Cs2KMoBr4Cl2 (space group I4/mmm) | DFT (r2SCAN) | max. atomic spin moment ms 2.509 μB
ordered Sb2S0.5Te2.5 (space group C2/m), two-dimensional structure, 2 ML | PBEsol+D3(BJ) | theoretical electronic band gap 0.38 eV